Calculated properties

r²SCAN-D4//rev-vdW-DF2 predicts that gaseous ZrC10H27N3Si in the saturated vapor over solid Zr2(C6H15NSi)2(NMe2)4 (C6H15NSi has SMILES CC(C)(C)[Si](C)(C)[N-2]) (molecular solid, space group: P21/c, formula units per primitive cell: 2) (remark: the same calculation in rev-vdW-DF2 missed its lab check on differences between like compounds; melting and decomposition are ignored; this method overstates metal-organics' vapor pressures, on average over tenfold) has a mole fraction at T(P_vap = 1 Torr) of 6.5e-26.
HISS gives an O vacancy holding one H in amorphous In-Si oxide (In:Si = 14:1) (mean over sites) (remark: a learned potential made the glass; not checked against measurements; some of its traps are shallow in r2SCAN, and may ionise in a larger cell; leaves out sites that trap nothing; at some sites another trap is over 1 eV lower) a (+1/-1) transition level below the conduction band of -0.79 eV and an EC − ε(+1/-1) after any downhill hop in each charge state of -0.95 eV.
HSE06 ΔSCF predicts that a Si atom (bonded to 1 H at 1.80 Å and 3 C at 1.81 Å; bonded to the added H; 3.8 Å into the 4H-SiC from the interface at the Si face (0001) of 4H-SiC) at interstitial H (charge +1; 2.0 Å into the 4H-SiC from the interface at the Si face (0001) of 4H-SiC) in a stack of SiO₂ (nitrided) on SiC (4H polytype, polar planes) (remark: atoms' shifts narrowly missed their lab check; one small model of the interface; the frozen core made Si's shifts 12% too large in test molecules) has a Si 2p CLS vs. the mean BE inside defect-free 4H-SiC of 1.35 eV.
r2SCAN predicts that AlAs (F-43m) with Sn on 6.25% of the Al sites (1.4×10²¹ cm⁻³) (periodic array of neutral dopants, at the undoped r2SCAN lattice, no spin-orbit coupling) (remark: not checked against measurements) has a ΔE_VBM (doped minus undoped, host cores aligned) of -0.059 eV, a remaining spectral weight at the top of the valence band of 98 %, a Sn character of the VBM of 2.0 %, a doping-induced conduction band edge shift (aligned at the host cores) of -0.081 eV, a retained spectral weight at the conduction band minimum (CBM) of 98 % and a Sn character at the bottom of the conduction band of 8.6 %.
RPBE//rev-vdW-DF2 gives the splitting of CH₂NCHCH* into CHCHN* and CH₂* on the Ni₂Al₃(101̄1) surface with aluminum as the outermost layer an activation energy from the adsorbed reactant of 1.28 eV.
PBEsol on HSE06 geometries gives an Al–W defect pair (Al_Hf–W_Hf) in monoclinic hafnium oxide in P2₁/c (charge -1, spin 1, about C1 symmetry, nucleus: Al with 6 O at 1.85 to 2.12 Å, part of the defect, 3.35 Å from the atom with the most spin) a site spin magnetisation (Voronoi-cell integration) of 0.011 electrons.
DD-PBE0 on HSE06 geometries predicts that Hf on Si's site next to interstitial O in β-Si3N4 in P63/m (charge -1, spin 1/2, about C1 symmetry) (remark: this charge is never the stable one) has a total spin population on the Hf atoms of -0.01 electrons, a total spin population on the N atoms of 0.53 electrons, a total spin population on the O atoms of 0.49 electrons and a total spin population on the Si atoms of 0.00 electrons.
r2SCAN gives diffusion of the substitutional Mn–V_Rh complex along the [11̄0]-axis Σ3 (111) symmetric tilt grain boundary of RhAl (CsCl type) (remark: not checked against measurements; a path might leave an antisite behind) a migration energy barrier in the [11̄0] direction of 2.44 eV, a migration energy barrier in the [112̄] direction of 2.44 eV, a lowest-direction migration energy relative to bulk of -1.25 eV and a migration barrier in the easiest direction minus the bulk's, plus the segregation energy of -2.17 eV.
HISS gives oxygen vacancy in 4:1:1 amorphous In-Ga-Sn oxide (In:Ga:Sn cation ratio) (remark: a learned potential made the glass; leaves out levels buried in the valence band; some of its traps are shallow in r2SCAN, and may ionise in a larger cell) a site-to-site standard deviation of the filled Kohn-Sham defect level, q = 0 of 0.50 eV.
r2SCAN predicts that an In atom (bonded to 6 O; 2.97 Å from the defect) at interstitial H (charge -1; as H on metal; nearest metals In at 1.8 Å, In at 1.9 Å, In at 3.0 Å, In at 3.1 Å and In at 3.1 Å) in amorphous In-Ga oxide (In:Ga = 3:1) (remark: such values missed their lab check, which had only other elements; a learned potential made the glass; usually not the lowest form at this charge) has a ¹¹⁵In NQCC (C_Q) of 208 MHz and an asymmetry ηQ of the quadrupole coupling tensor of 0.83.
r²SCAN+rVV10 predicts that the reaction (O)2SiH(NMe2)* + H2O → (O)2SiH(OH)* + HNMe2 (co-reactant's ligand exchange; following O-H* + SiH(NMe2)3 → O-SiH(NMe2)2* + HNMe2 and then O-H* + O-SiH(NMe2)2* → (O)2SiH(NMe2)* + HNMe2; the grafted Si is bonded to two O of the surface) on amorphous SiO₂ with 4.1 × 10¹⁴ OH groups/cm² (calculated in a cell of 1.45 square nanometers) (remark: one patch of a glass that a learned potential made) has a ZPE contribution to Ea (from the adsorbed state) of -0.08 eV, a ΔZPE‡ relative to the separated reactants of 0.03 eV, a ZPE contribution to the adsorption energy of the intact reactant of 0.11 eV and a ΔZPE (separated reactants → separated products) of 0.09 eV.
transition-state theory on PBEsol predicts that a single Bi adatom at a B step (with a triangular microfacet) of Ti(0001) (remark: the same calculation in r2SCAN+rVV10 missed its lab check on barriers) has a periphery-diffusion hopping rate per path along the foot of the step at 25 °C of 4.7e+10 s⁻¹.